Computed values

Compound	Symmetry	Case	Theory	Remark	Result
Sn2Pb3Si3	R3m	-2% biaxial strain in the (0001) plane	PBE	-	calculated electronic band gap 0.00 eV
LuGdO₃ (lutetium gadolinium oxide)	No. 156	-	PBEsol	-	net magnetic moment μ 1.40 Bohr magnetons per atom
NiCr₃B₂C	No. 63	-	PBE	-	highest spin magnetic moment among all atomic sites 0.000 Bohr magnetons
L11 CuNi	-	at 4 GPa	PBEsol	-	ΔV/V_0 -1.947 %
In₂CTe	No. 160	(0001) biaxial strain, ε_∥ = +2%, ε_⊥ = 0	PBE	without LO-TO splitting	highest phonon wavenumber at q = 0 (without LO–TO splitting) 472 cm^-1
HfWO₅ (hafnium tungsten oxide)	No. 107	-	LDA	-	calculated direct band gap 1.321 eV
TaRuSi	Ima2	+2% biaxial strain in the (001) plane, other dimensions held	PBEsol	-	DOS near E_F (about ±0.4 eV) 0.708 states/eV per atom; energy relative to the unstrained structure 18.96 meV/atom; ⟨σ_∥⟩ (tension positive) 10.34 GPa
ordered In₀.₄Ga₀.₆P	No. 160	(0001) biaxial strain, ε_∥ = -2.25%, ε_⊥ = 0	PET-OMat-S (machine-learned potential)	-	energy relative to the unstrained structure 12.43 meV/atom; ⟨σ_∥⟩ (tension positive) -4.052 GPa